Compound  Symmetry  Functional  Cell volume per atom [Å^3/atom]
Hg₅Zn₂Se₃Te₄  R3m, no. 160  Stillinger-Weber (force field)  30